Computed values

r2SCAN meta-GGA run on monoclinic HfO2, O_i-O_i associate, charge state -2 (remark: such values missed their lab check, which had only other elements; the frozen core may make Hf's shifts 10 to 20% too large) finished: initial-state Hf 4f core-level shift (CLS, binding-energy scale) from the perfect lattice for one atom in the shell 2.3 Å from the defect center, ranked 3rd of the shell's 3 site classes by decreasing value = -0.58 eV, initial-state Hf 4f core-level binding energy shift relative to the pristine crystal for an atom 2.3 Å from the defect center (2nd highest value among 3 inequivalent site types at that distance) = -0.40 eV, initial-state Hf 4f BE shift vs. pristine bulk (one atom at 2.3 Å from the defect center, highest-valued of 3 distinct environments there) = -0.22 eV, Hf 4f E_B(defective) − E_B(pristine) in the initial-state picture for an atom 2.8 Å from the defect centre = -0.16 eV